CdZn4S4Te (space group R3m) by PET-MAD-S 1.6+D3(BJ) (machine-learned potential) -> elastic stiffness constant C44 22.26 GPa, Poisson's ratio νH in the Hill approximation 0.323, isotropic aggregate VP 4.631 km/s, transverse acoustic velocity vT in polycrystalline form 2.369 km/s, Debye temperature (elastic) 282.0 K
K1 Lu1 Po2 (space group P6₃/mmc) by PET-MAD-S 1.6 (machine-learned potential) -> elastic stiffness constant C44 16.86 GPa, Poisson's ratio νH in the Hill approximation 0.228, isotropic aggregate VP 2.791 km/s, transverse acoustic velocity vT in polycrystalline form 1.657 km/s, Debye temperature (elastic) 164.8 K